First-principles data

HfZrCrN3 (No. 5) was studied in GGA-PBEsol, where its magnetic moment per atom equals 0.37 μ_B/atom. Within HSE06, FrK2F3 (No. 164) is found to have a calculated Eg^dir of 7.159 eV, a GH of 14.27 GPa, a Hill-averaged Young's modulus of 36.35 GPa, a stiffness matrix element C11 of 45.44 GPa, a stiffness matrix element C12 of 17.21 GPa and a stiffness matrix element C13 of 18.54 GPa. Within HSE06, ordered BaAgBiSe0.5S2.5 (No. 6) is found to have a mean atomic volume of 26.8 Å3/atom. Within r²SCAN, AlB3N3P (No. 160) is found to have a softest optical mode frequency at q = 0 (negative if unstable) of 151.0 1/cm. In5Al2Sb7 (No. 160) was studied in HLE16 (remark: doubtful: the gap is so narrow that the bands may be crossed or inverted), where its calculated Eg^dir equals 0.040 eV. Zr2HfN (No. 194) was studied in PET-OMAD-S (machine-learned potential), where its mean atomic volume equals 17.4 Å3/atom. Within RPA@r2SCAN, PNS (No. 145) is found to have a formation energy per atom of -0.05 eV/atom. ordered CsCaAs0.5P0.5 (No. 99) was studied in WC, where its calculated Eg^dir equals 1.686 eV. ordered PbS0.2Se0.4Te0.4 (No. 160) was studied in LDA (remark: doubtful: the gap is so narrow that the bands may be inverted), where its mh* (harmonic average over directions) equals 0.090 m_0. ZnLi3 (No. 221) (with the lattice vectors of ZnAg3) was studied in PET-OMAD-S (machine-learned potential), where its softest optical mode frequency at q = 0 (negative if unstable) equals 192.2 1/cm. ordered Mg0.5Zn0.5SnAs2 (No. 82) (+2% (100) biaxial strain) was studied in GGA-PBEsol (remark: without LO-TO splitting), where its highest optical phonon frequency at Γ equals 296 1/cm. BaMg4Ga2Si (No. 123) was studied in PET-MAD-S 1.6 (machine-learned potential), where its stiffness matrix element C44 equals 36.01 GPa, its Poisson's ratio νH in the Hill approximation equals 0.220, its polycrystalline P-wave velocity equals 5.010 km s⁻¹, its S-wave velocity of the polycrystalline material equals 3.002 km s⁻¹ and its θD from elastic constants equals 343.0 K. MnAu2Ga (No. 225) was studied in HSEsol, where its magnetic moment per atom equals 1.10 μ_B/atom. Nb3Mo3CuAl (No. 146) was studied in MACE-MPA-0 (machine-learned potential), where its incompressibility equals 184 GPa. YHf2NbO8 (No. 82) was studied in HSE06+BSE, where its lowest direct exciton binding energy equals 0.692 eV, its optical gap (lowest bright exciton) equals 4.417 eV and its BSE refractive index at 589 nm equals 2.253. NaZnP (No. 194) was studied in GGA-PBEsol, where its ρ equals 3.356 g/cm³, its average nearest-neighbour interatomic distance equals 2.586 Å, its lattice constant a equals 3.995 Å, its cell parameter along the c axis equals 8.544 Å and its average distance from the P site to its 10 nearest neighbors equals 2.978 Å. Al4TeSeS2 (R3m) was studied in rVV10 (remark: without LO-TO splitting), where its highest optical phonon frequency at Γ equals 446 1/cm. WAlB4 (No. 191) was studied in HSE12s, where its softest optical mode frequency at q = 0 (negative if unstable) equals 123.0 1/cm. ZrGeO4 (zirconium germanate) (No. 65) (uniaxially strained by -2.25% along [100], zero transverse strain) was studied in HSE06, where its calculated Eg^dir equals 3.253 eV. SrPtAgGe2 (No. 119) was studied in PBEsol+U, where its D(E) averaged from about 0.2 eV below to about 0.2 eV above EF equals 0.486 states/eV per atom. Within r²SCAN, ordered BeS0.5Te0.5 (No. 122) (+1.2% (001) biaxial strain) is found to have a lattice constant a of 5.329 Å, a cell parameter along the c axis of 10.39 Å, a ρ of 3.998 g/cm³, an average nearest-neighbour interatomic distance of 2.226 Å, a shortest bond length from S to its first coordination sphere of 2.155 Å and a maximum distance from S to its first-shell neighbors of 2.155 Å. ordered Ti0.5Zr0.5S0.5Se1.5 (No. 156) was studied in BEEF-vdW, where its mean atomic volume equals 25.3 Å3/atom. ordered Rb0.6Na0.4I (No. 71) was studied in GGA-PBEsol, where its mh* (harmonic average over directions) equals 1.041 m_0, its GH equals 6.34 GPa, its Hill-averaged Young's modulus equals 16.38 GPa, its Poisson's ratio νH in the Hill approximation equals 0.293 and its polycrystalline P-wave velocity equals 2.361 km s⁻¹. Within r²SCAN, ordered Na0.5Li1.5Se (No. 115) is found to have a calculated band-gap energy of 3.57 eV.